Q: What does HSE06 give for the (N_O–Sn_Hf) defect complex in m-HfO2 (charge +2, spin 1/2, on the O site with 3 Hf at a mean 2.08 Å, about C1 symmetry, nucleus: Hf with 7 O at 2.05 to 2.26 Å, 3.06 Å from the atom with the most spin) (remark: the isotropic part lacks core polarization)?
A: The ¹⁷⁷Hf isotropic hyperfine parameter a_iso is 16.3 MHz and the ¹⁷⁷Hf anisotropic hyperfine parameter b (A∥ = a + 2b) is 1.51 MHz.